AM05 run on CsKBiF6 [P3m1] finished: highest zone-center phonon frequency of the computed cell = 446.7 cm^-1
r²SCAN+SOC run on CsMg4PAs2 [P4/mmm] finished: theoretical Eg = 1.69 eV
r²SCAN+SOC run on Cs4TlCl5 [I4, #79] finished: formation energy from the elements = -2.01 eV per atom
HSE run on Zr3Pt [Pm-3n] finished: longitudinal wave velocity of the polycrystalline aggregate = 4.243 km/s, transverse sound velocity vt of the polycrystalline aggregate = 1.633 km/s, Debye temperature derived from elastic moduli = 203.0 K
HSEsol run on Ta2MnVPt4 [Cmmm, #65] finished: N(E) within ~0.4 eV of EF = 0.446 states/eV per atom, spin polarization near the Fermi level = -41.35 %, highest zone-center phonon frequency of the computed cell = 271.3 cm^-1, maximum local spin moment = 3.892 μB
GGA-PBEsol run on Be3N2 [P63/mmc] (remark: without LO-TO splitting) finished: highest Γ-point phonon frequency = 1108 cm^-1
r²SCAN run on In2AlBi3 [Cm] finished: lowest zone-center optical phonon frequency (negative if imaginary) = 26.46 cm^-1
r²SCAN+D3(BJ) run on CuS2Cl [C2221, #20] finished: formation energy from the elements = -0.36 eV per atom